{"formula": "InAu7Ge2", "sg": "I4/mmm", "case": "(100) surface, 6.5 Å film", "xc": "HSE06 hybrid DFT", "density of states N(E) averaged over approximately E_F ± 0.2 eV [states/eV per atom]": 0.358}
{"formula": "CuAl₅(110) slab", "sg": "Pmmm, No. 47", "case": "9.0 Å slab", "xc": "HSE06 hybrid DFT", "remark": "doubtful", "density of states N(E) averaged over approximately E_F ± 0.2 eV [states/eV per atom]": 0.360}